Sc2YN3 (P-3m1, trigonal), +2% uniaxial strain along [0001] by PET-OMat-S+D3(BJ) (machine-learned potential) → frequency of the lowest Γ-point optical mode (negative values denote imaginary frequencies) 144.3 cm-1
WS2, sheet, +0.5% uniaxial strain in its plane, at right angles to a shortest lattice vector by MACE-MPA-0+D3(BJ) (machine-learned potential) → frequency of the lowest Γ-point optical mode (negative values denote imaginary frequencies) 266.6 cm-1
Y2Sc4AlN7 (R3m) by PET-OMat-S (machine-learned potential) → frequency of the lowest Γ-point optical mode (negative values denote imaginary frequencies) 75.77 cm-1
BeAgP (P4/nmm, tetragonal) by DFT (PBE) → frequency of the lowest Γ-point optical mode (negative values denote imaginary frequencies) -54.51 cm-1
AlGa2P3 (P3m1, trigonal), -1% biaxial strain in the (0001) plane by DFT (PBEsol) → frequency of the lowest Γ-point optical mode (negative values denote imaginary frequencies) 72.53 cm-1
anatase TiO2 (I41/amd) by DFT (PBEsol) → frequency of the lowest Γ-point optical mode (negative values denote imaginary frequencies) 134.6 cm-1
Al4As3Sb (R3m, rhombohedral), at 4 GPa by SevenNet-0 (machine-learned potential) → frequency of the lowest Γ-point optical mode (negative values denote imaginary frequencies) 43.47 cm-1
RuHf4N5 (I4/mmm, tetragonal) by PET-MAD-S 1.6 (machine-learned potential) → frequency of the lowest Γ-point optical mode (negative values denote imaginary frequencies) -180.2 cm-1
TaLi2AsO6 (R-3, rhombohedral) by MACE-MPA-0 (machine-learned potential) → frequency of the lowest Γ-point optical mode (negative values denote imaginary frequencies) -59.46 cm-1
Cu2Mg (Fd-3m, cubic), at 5 GPa by DFT (PBEsol) → frequency of the lowest Γ-point optical mode (negative values denote imaginary frequencies) 112.5 cm-1
Al8CuPtIr2 (C222, orthorhombic) by MACE-MPA-0 (machine-learned potential) → frequency of the lowest Γ-point optical mode (negative values denote imaginary frequencies) 55.04 cm-1
GaInPAs (R3m, rhombohedral), +0.75% biaxial strain in the (0001) plane by GFN1-xTB (tight binding) → frequency of the lowest Γ-point optical mode (negative values denote imaginary frequencies) 36.76 cm-1
IrCu4Al7 (Pmmm) by MACE-MPA-0 (machine-learned potential) → frequency of the lowest Γ-point optical mode (negative values denote imaginary frequencies) -82.88 cm-1
NbSiC2 (R3m, rhombohedral) by MACE-MPA-0 (machine-learned potential) → frequency of the lowest Γ-point optical mode (negative values denote imaginary frequencies) 142.3 cm-1
WSiC2 (Pm, monoclinic) by PET-MAD-S 1.6 (machine-learned potential) → frequency of the lowest Γ-point optical mode (negative values denote imaginary frequencies) 56.07 cm-1
marcasite-type OsSb2 by DFT (PBE) → frequency of the lowest Γ-point optical mode (negative values denote imaginary frequencies) 91.65 cm-1